In4NPAs2 (P-42m) / DFT (r2SCAN) / calculated Eg: 0.0 eV
MgCd2PClI2 (Pm) / DD-r2SCANH / calculated Eg: 3.2 eV
TiAl4 (I4/mmm) / WC / calculated Eg: 0.0 eV
C3GeSi4 (P-43m) / rMS-RPBEl / calculated Eg: 0.0 eV
GaAl2As3 (P31m) / hybrid DFT (HSE06) / calculated Eg: 1.9 eV
delafossite CuInO2 (R-3m), +1.5% uniaxial strain along [11-20] / PBEsol+D3 / calculated Eg: 0.3 eV
Ga2NSb (Pmc2_1), under 6 GPa pressure / hybrid DFT (HSE06) / calculated Eg: 0.0 eV
NiRhSi4 (P4/mmm) / HSE03 / calculated Eg: 0.0 eV